First-principles data

r2SCAN+rVV10 gives Pm-3m MgAu(110) on Fm-3m Al(110) an interface separation energy of 1.76 J m⁻², a closest atomic contact across the interface of 2.53 angstrom and a ΔΦ (MgAu relative to Al) of -0.0274 eV. r2SCAN+rVV10 predicts that C2/c Li3TaO4(001) on Pm-3m KZnF3(100) has an interface separation energy of 1.61 J m⁻², a closest atomic contact across the interface of 1.99 angstrom and an interfacial dipole shift of 0.187 eV. r2SCAN+rVV10 predicts that P42/mnm CoGa3(111) grown on R-3m Ca2PI(0001) (remark: this method failed a lab check: work of separation) has an interface separation energy of 0.494 J m⁻². r2SCAN+rVV10 predicts that Fm-3m TiN(100) grown on Cmc21 BaMgF4(010), lattice match 2 (remark: this method failed a lab check: work of separation) has an interface separation energy of 0.465 J m⁻². r2SCAN+rVV10 predicts that P-3m1 SnSe2(0001) on P41212 TeO2(110) has an interface separation energy of 0.195 J m⁻², a closest atomic contact across the interface of 3.42 angstrom and an interfacial dipole shift of 0.137 eV. r2SCAN+rVV10 gives P63/mmc Al5C3N(0001) grown on P42/mnm MnF2(101) an interface separation energy of 1.05 J m⁻², a closest atomic contact across the interface of 1.86 angstrom and an interfacial dipole shift of -0.685 eV. r2SCAN+rVV10 gives Im-3m W(110) grown on Fm-3m HoS(100) an interface separation energy of 2.24 J m⁻², a closest atomic contact across the interface of 2.56 angstrom and a ΔΦ (W relative to HoS) of 2.46 eV. r2SCAN+rVV10 predicts that Imma BaAg2(011) grown on Fd-3m LaPt2(111) has an interface separation energy of 1.50 J m⁻², a closest atomic contact across the interface of 2.65 angstrom and a ΔΦ (BaAg2 relative to LaPt2) of -0.808 eV. r2SCAN+rVV10 gives Fm-3m Ag(110) grown on Im-3 IrP3(110), lattice match 2 (remark: this method failed a lab check: work of separation) an interface separation energy of 1.86 J m⁻². r2SCAN+rVV10 predicts that P42/nmc ZrO2(100) grown on Cm ScAl3N4(010) [wurtzite (11-20)] has an interface separation energy of 2.10 J m⁻², a closest atomic contact across the interface of 1.76 angstrom and an interfacial dipole shift of -0.812 eV. r2SCAN+rVV10 predicts that R-3m MgAl2Se4(0001) grown on F-43m ZnSe(111)A has an interface separation energy of 0.342 J m⁻², a closest atomic contact across the interface of 2.99 angstrom and an interfacial dipole shift of -0.688 eV. r2SCAN+rVV10 predicts that Pm-3m TaIr3(100) on Cmcm Gd3NbO7(010) (remark: this method failed a lab check: work of separation) has an interface separation energy of 1.65 J m⁻². r2SCAN+rVV10 predicts that Fm-3m Ar(111) grown on P63/mmc GaSe(0001) has an interface separation energy of 0.138 J m⁻², a closest atomic contact across the interface of 4.05 angstrom and an interfacial dipole shift of -0.0920 eV. r2SCAN+rVV10 predicts that Fm-3m TaN(100) grown on F-43m InSb(100) (remark: this method failed a lab check: work of separation) has an interface separation energy of 1.11 J m⁻². r2SCAN+rVV10 predicts that Fm-3m ThP(100) grown on P6/mmm YSi2(10-10) has an interface separation energy of 1.62 J m⁻², a closest atomic contact across the interface of 3.07 angstrom and a ΔΦ (ThP relative to YSi2) of -1.58 eV. r2SCAN+rVV10 gives P63/mmc LiO(0001) on R-3c Al2O3(01-12) an interface separation energy of 1.10 J m⁻², a closest atomic contact across the interface of 1.84 angstrom and an interfacial dipole shift of -2.86 eV.